First-principles data

With r²SCAN+U, we obtain for LaCrSbO<sub>6</sub> in Cc (300 K) a lattice thermal conductivity κ<sub>L</sub> of 4.5 W m⁻¹ K⁻¹, a κ<sub>L</sub> (isotopically pure) of 4.5 W m⁻¹ K⁻¹, a lattice thermal conductivity of a polycrystal with 100 nm grains of 3.3 W m⁻¹ K⁻¹, a lattice contribution to the thermal diffusivity of 1.9 mm²/s, a C<sub>V</sub> per unit volume of 2.33 MJ/(m³ K) and a mode-heat-capacity-weighted average anharmonic linewidth as a percentage of frequency of 1.8.

With r²SCAN, we obtain for Co5B16 in Pmma (at 300 K) (remark: metallic, and in good metals electrons carry most of the heat; the lattice part leaves out scattering by electrons, so may be too high) a lattice thermal conductivity along the a axis of 11 W m⁻¹ K⁻¹, a phonon thermal conductivity along b of 19 W m⁻¹ K⁻¹ and a κ<sub>L</sub> along c of 15 W m⁻¹ K⁻¹.

With r²SCAN+rVV10, we obtain for ordered In<sub>0.5</sub>Al<sub>0.5</sub>As in R3m (600 K) a lattice thermal conductivity κ<sub>L</sub> of 11 W m⁻¹ K⁻¹, a κ<sub>L</sub> (isotopically pure) of 11 W m⁻¹ K⁻¹, a lattice thermal conductivity of a polycrystal with 100 nm grains of 5.9 W m⁻¹ K⁻¹, a lattice contribution to the thermal diffusivity of 6.6 mm²/s, a C<sub>V</sub> per unit volume of 1.60 MJ/(m³ K) and a mode-heat-capacity-weighted average anharmonic linewidth as a percentage of frequency of 1.3.

Calculations on Pd<sub>5</sub>Al<sub>3</sub> intermetallic in Pbam (600 K) with r²SCAN (remark: metallic, and in good metals electrons carry most of the heat; by r2SCAN, their part is 33 W/(m K) at 300 K; the lattice part leaves out scattering by electrons, so may be too high) yield a lattice thermal conductivity κ<sub>L</sub> of 1.5 W m⁻¹ K⁻¹, a κ<sub>L</sub> (isotopically pure) of 1.5 W m⁻¹ K⁻¹, a lattice thermal conductivity of a polycrystal with 100 nm grains of 1.4 W m⁻¹ K⁻¹, a lattice contribution to the thermal diffusivity of 0.54 mm²/s, a C<sub>V</sub> per unit volume of 2.85 MJ/(m³ K) and a mode-heat-capacity-weighted average anharmonic linewidth as a percentage of frequency of 5.5.

With r²SCAN, we obtain for Ca2NbWN5 in Cmc21, no. 36 (for T = 600 K) a lattice thermal conductivity κ<sub>L</sub> of 2.5 W m⁻¹ K⁻¹, a κ<sub>L</sub> (isotopically pure) of 2.5 W m⁻¹ K⁻¹, a lattice thermal conductivity of a polycrystal with 100 nm grains of 2.3 W m⁻¹ K⁻¹, a lattice contribution to the thermal diffusivity of 0.91 mm²/s, a C<sub>V</sub> per unit volume of 2.79 MJ/(m³ K) and a mode-heat-capacity-weighted average anharmonic linewidth as a percentage of frequency of 4.9.

With r²SCAN, we obtain for rhombohedral Ca<sub>3</sub>SiO<sub>5</sub> in R3m (600 K) a lattice thermal conductivity along the a axis of 1.8 W m⁻¹ K⁻¹, a phonon thermal conductivity along b of 1.8 W m⁻¹ K⁻¹ and a κ<sub>L</sub> along c of 1.6 W m⁻¹ K⁻¹.

With r²SCAN, we obtain for Ca<sub>2</sub>BN<sub>2</sub>Cl in Pnma (300 K) a lattice thermal conductivity κ<sub>L</sub> of 3.9 W m⁻¹ K⁻¹, a κ<sub>L</sub> (isotopically pure) of 4.0 W m⁻¹ K⁻¹, a lattice thermal conductivity of a polycrystal with 100 nm grains of 3.1 W m⁻¹ K⁻¹, a lattice contribution to the thermal diffusivity of 2.1 mm²/s, a C<sub>V</sub> per unit volume of 1.87 MJ/(m³ K) and a mode-heat-capacity-weighted average anharmonic linewidth as a percentage of frequency of 1.5.

Calculations on chalcopyrite BeSnAs2 in I-42d (at 600 K) with r²SCAN yield a lattice thermal conductivity along the a axis of 12 W m⁻¹ K⁻¹, a phonon thermal conductivity along b of 12 W m⁻¹ K⁻¹ and a κ<sub>L</sub> along c of 11 W m⁻¹ K⁻¹.